Calculated properties

Compound & Symmetry & Case & Theory & Result \\
\hline
monoclinic Hf$_{2}$MoWO$_{10}$ & Pm & (001)-plane biaxial strain: +1% & DFT (r2SCAN) & longest distance from O to its first shell of neighbours 2.158 Å; strain normal to the (001) plane -0.600 % \\
monoclinic SnS$_{2}$O$_{8}$ & C2/m & at 2 GPa & r2SCAN+rVV10 & longest distance from O to its first shell of neighbours 1.523 Å; change in volume -6.731 % \\
θ-aluminium oxide & - & uniaxial strain ε = +1.2% along [100] & hybrid DFT (HSE06) & longest distance from O to its first shell of neighbours 1.997 Å; mean transverse strain -0.329 % \\
LTO lanthanum copper oxide & - & (001)-plane biaxial strain: +2% & DFT (r2SCAN) & longest distance from O to its first shell of neighbours 2.787 Å; strain normal to the (001) plane -2.401 % \\
orthorhombic dilithium metasilicate & Cmc2$_{1}$ & uniaxial strain ε = +2.4% along [010] & DFT (PBEsol) & longest distance from O to its first shell of neighbours 1.695 Å; mean transverse strain -0.566 % \\
orthorhombic Os$_{3}$O$_{6}$Br$_{5}$Cl & Fmm2 & uniaxial strain ε = +1% along [100] & r2SCAN+D3(BJ) & longest distance from O to its first shell of neighbours 1.858 Å; mean transverse strain -0.392 % \\
monoclinic Li$_{2}$CoCrO$_{4}$ & C2/m & uniaxial strain ε = +1% along [001] & DFT (PBEsol) & longest distance from O to its first shell of neighbours 2.176 Å; mean transverse strain -0.250 % \\
tellurite (tellurium(IV) oxide) & - & uniaxial strain ε = +1.6% along [001] & HSE06+D3 & longest distance from O to its first shell of neighbours 2.124 Å \\
monoclinic barium bismuth oxide & C2/m & uniaxial strain ε = -1.5% along [001] & hybrid DFT (HSE06) & longest distance from O to its first shell of neighbours 2.318 Å; mean transverse strain 0.504 % \\
WTeO6 & Cmmm & +0.8% biaxial strain in the (100) plane & DFT (r2SCAN) & longest distance from O to its first shell of neighbours 1.922 Å; strain normal to the (100) plane -0.253 % \\
InNbP2O8 & C2/m & at 6 GPa & hybrid DFT (HSE06) & longest distance from O to its first shell of neighbours 1.549 Å; change in volume -17.38 % \\
epsilon-bismuth trioxide & Pccn & - & DFT (r2SCAN) & longest distance from O to its first shell of neighbours 2.692 Å \\